Crystal; Symmetry; System; Method; Remark; Isotropic ¹⁷⁷Hf hyperfine coupling a [MHz]; Axial ¹⁷⁷Hf hyperfine coupling b (A∥ = a + 2b) [MHz]
hafnium oxide (HfO2); Pca2_1, #29; tungsten at the hafnium position, charge +1, spin 1/2, about C1 symmetry, nucleus: Hf with 7 O at 2.02 to 2.24 Å, 3.39 Å from the atom with the most spin; r2SCAN on HSE06 geometries; "hardly checked against measurements for such a metal; the electron may be partly the host's own; the isotropic part lacks core polarization"; 12.3; 0.52